First-principles data

Crystal; Symmetry; Case; Theory; Remark; Net moment [μB/atom]
Hf-V compound HfV; Pm3̄m, No. 221; collinear uudd ordering; DFT-PBEsol; -; 0.00
Fe₂Sb₃ (iron antimonide); R3̄c, No. 167; -; BLYP; -; 0.22
Mn-Re-Ir compound MnReIr₈; P4/m, No. 83; up-up-down magnetic order; DFT-PBEsol; -; 0.08
Mn-Au compound MnAu₅; Pmmn, No. 59; AFM, alternating (010) planes; DFT-PBEsol; -; 0.00
NaCuMnSe₂ (sodium copper manganese selenide); Cm, No. 8; -; vdW-DF-C09; -; 0.00
MnCu₅P (manganese copper phosphide); P4/mmm, No. 123; -; WC; -; 0.60
CaMnSb₂ (calcium manganese antimonide); P4/nmm, No. 129; under biaxial strain of -1.5% in the (001) plane; DFT-r2SCAN; -; 0.00
V₃Ti₂Se₇Te₃; P3m1, No. 156; at the lattice parameters of Hf₃Ti₂Se₇Te₃; r²SCAN+rVV10; -; 0.23
ScTi₂VO₆ (scandium titanium vanadium oxide); R3, No. 146; ordered R3 structure with 100% unlike-atom pairs; DFT-PBEsol; -; 0.20
CrGaF₆ (chromium gallium fluoride); R3̄, No. 148; at the lattice parameters of CrAlF₆; PBEsol+SOC; -; 0.37
Pu-In compound PuIn₃; P4/mmm, No. 123; under biaxial strain of +2.4% in the (001) plane; DFT-PBEsol; not the ground state; 0.00
Pt-Ni compound PtNi₇; P6̄m2, No. 187; under biaxial strain of -2.4% in the (0001) plane; DFT-HSE06; doubtful: the cells may be in different spin or electronic states, so their differences needn't come from the stated change; 0.81
CsRbMgCrH₆; P3m1, No. 156; AFM, alternating (101̄1) planes; TASK; -; 0.00
CrPTe3; C2/m; -; rev-vdW-DF2; -; 0.55
Y-Mn-Co-Ga compound Y₂Mn₃CoGa₄; P4̄m2, No. 115; at the lattice parameters of Y₂Mn₃CoSi₄; DFT-PBEsol; -; 0.65
Ba₂Al₃FeO₈ (barium aluminum iron oxide); P3, No. 143; -; DFT-r2SCAN; -; 0.36